Calculated properties

When a complex of Al-site Be and Al-site Hf in wurtzite AlN (charge -1, spin 1/2, about C1 symmetry, nucleus: Al with 4 N at 1.87 to 1.90 Å, 5.41 Å from the atom with the most spin) is calculated with r2SCAN on HSE06 geometries (remark: the isotropic part lacks core polarization), the ²⁷Al Fermi contact coupling A_iso is 22.9 MHz and the axial part b of the aluminum-27 hyperfine interaction (A∥ = A_iso + 2b) is 1.01 MHz.
We ran r2SCAN with half a core hole on a hydroxyl's O at interstitial H (charge +1) in amorphous In-Ga-Zn-O (In:Ga:Zn = 2:1:1) (remark: such values missed their lab check; a learned potential made the glass; some sites aren't minima in HSE06; some sites include a lasting rearrangement of the glass) and found that its O K-edge XAS centroid shift versus the same atom in the defect-free cell, averaged over 4 sites with 1 In, 1 Ga and 1 Zn neighbours is 1.43 eV and its O K-edge absorption centroid shift relative to the same atom without the defect, averaged over the 3 sites coordinated by 1 In and 2 Zn is 1.42 eV.
When the reaction OH* + aniline → NHPh* + H2O (surface group's replacement) on hydroxylated α-Al2O3(0001), with 15.3 bridging OH per nm² (1.37 nm² cell) is calculated with RPBE//r2SCAN+rVV10 (remark: not checked against measurements; a higher saddle may lie on the way; a lower path may exist; the path ends above the lowest product, and the step's own rise may be far lower; the product isn't quite the equation's), the overall barrier height, largest energy difference between any state and a later, higher one, counting desorption is 2.58 eV.
When Pd-site Ge in Pd2Si (No. 189) (the lowest of the inequivalent sites, rich limits set by the pure elements or spontaneous vacancies, ignoring other compounds) is calculated with optB86b-vdW on r2SCAN geometries (remark: not checked against measurements), the dissolution energy of Ge from bulk Ge (Pd-rich) is 1.73 eV and the dissolution energy of Ge from bulk Ge (Si-rich) is 0.72 eV.